Calculated properties

crystal & space group & functional & L* & CIE 1976 a* coordinate & b* value & CIELAB chroma C* \\
\hline
monoclinic Pd₂Au₃In₂ & C2/m, no. 12 & r2SCAN & 81 & 5 & 7 & 9 \\
monoclinic Mo₄Rh₃Ir₂ & C2/m, no. 12 & r2SCAN & 86 & 0.00 & 1 & 1 \\
monoclinic TaPt₃Cu & C2/c, no. 15 & r2SCAN & 79 & -1 & 3 & 3 \\
tetragonal La₂Pt₄InAl₃ & P4̄m2, no. 115 & r2SCAN & 78 & -1 & 8 & 8 \\